{"formula": "PtNi2Sc", "sg": "No. 123", "xc": "DFT (r2SCAN)", "remark": "metallic, and in good metals electrons carry most of the heat", "Pugh's ductility index (B/G)": 1.98, "longitudinal elastic wave velocity (vl) [km s⁻¹]": 5.25, "transverse speed of sound [km s⁻¹]": 2.88, "Debye sound velocity vD [km s⁻¹]": 3.21, "Debye temp. [K]": 401, "minimum lattice thermal conductivity κ_min [W m-1 K-1]": 1.1}
{"formula": "AlCu3Sr2Ge4", "sg": "No. 115", "xc": "DFT (r2SCAN)", "bulk modulus B0 [GPa]": 78}
{"formula": "CdCa2Cl6", "sg": "No. 12", "xc": "r2SCAN+rVV10 shifted to the HSE06 gap", "n(0)": 1.73, "high-frequency dielectric constant": 2.98, "optical constant n at 589 nm": 1.75, "birefringence Δn at long wavelengths": 0.045, "Δn(589 nm)": 0.048, "Abbe coefficient": 42}
{"formula": "C6H11N2O4P", "sg": "C2221", "xc": "r2SCAN+rVV10", "average Bader volume of C [Å^3]": 7.3, "average Bader volume of H [Å^3]": 6.2, "average Bader volume of P [Å^3]": 3.8, "average Bader volume of O [Å^3]": 16.5, "average Bader volume of N [Å^3]": 14.7}